Calculated properties

crystal, space group, case, theory, remark, ionization potential (IP) [eV], expt.
ScInN2, P4/mmm, "(110) surface, 9.2 Å film", HSE, "doubtful: the step to a band edge, which was taken from another method's bands, may not hold here", 4.33, -
ZnTe, -, "(10-10) film, about 7 Å thick, with Se for the outermost Te", HSE, -, 6.26, -
orthorhombic MgGeN2 (010) surface, Pna21, 16.6 Å thick film, GGA-PBE, -, 5.46, -
monoclinic HfO2 (010) surface, P21/c, 5.2 Å thick film, GGA-PBEsol, -, 3.86, -
In1 Sb1 Se1 Te2, -, "neutral Te-on-Se antisite defect in a sheet, calculated in a cell of 35 atoms", HSE, doubtful, 5.20, -
ordered Sc0.75Ga0.25N (100) surface, I4/mmm, 9.0 Å thick film, DFT-LDA, -, 4.27, -
ordered GaP0.8As0.2 (010) surface, Cm, 3.9 Å thick film, WC, -, 5.57, -
zinc-blende GaSb, F-43m, "(110) surface, 13.0 Å film", GGA-PBEsol, -, 4.48, "ionisation energy = 4.76 eV (single crystal, (110) face, photoelectric threshold)"
Ge (110) surface, I4/mmm, "film thickness: 12.2 Å, termination: H", AM05, -, 4.25, -
Cl1 Cu1, P42/ncm, "sheet, 2-layer", HSE, -, 6.81, -
ordered Hf0.5Zr0.5O2 (010) surface, Cmmm, 10.4 Å thick film, GGA-PBE, -, 6.92, -
K1 Na1 Se1 (100) surface, Pnma, 8.1 Å thick film, WC, -, 3.44, -
Cd4ZnS3Se2, Imm2, "(100) surface, 4.1 Å film", DFT-LDA, -, 6.03, -
Hf1 O4 Sn1 (100) surface, Cmmm, 10.1 Å thick film, HSE06@PBE, -, 8.45, -
Al1 B3 P4, C2/m, "sheet, 2-layer", r²SCAN, -, 5.33, -
Al4TeSeS2, -, sheet, GGA-PBEsol, doubtful, 5.28, -